Computed values

ωB97X-D3(BJ) run on the transition state of the gas-phase protolysis RhCl3 + HN(CH3)2 → Rh(N(CH3)2)Cl2 + HCl, singlet path finished: length of the breaking Rh–Cl bond = 2.54 Å, Mayer bond order for the Rh-Cl bond being cleaved = 0.40, length of the breaking H–N bond = 2.91 Å, Mayer bond order for the H-N bond being cleaved = 0.00, incipient Rh–N bond distance = 1.93 Å, Mayer bond order between the bond-forming Rh and N atoms = 0.96
ωB97X-D3(BJ) run on transition state for the gas-phase ligand-exchange reaction RhCl3 + BBr3 → RhBrCl2 + BBr2Cl, singlet channel, step 2 out of 2 finished: Rh–Cl distance (bond broken in the reaction) = 3.71 Å, Rh–Cl Mayer BO (bond cleaved in the reaction) = 0.03, B–Br distance (bond broken in the reaction) = 2.16 Å, B–Br Mayer BO (bond cleaved in the reaction) = 0.71, r_Rh–Br (bond formed during the reaction) = 2.34 Å, Mayer bond order (MBO) of the Rh–Br bond created during the reaction = 0.93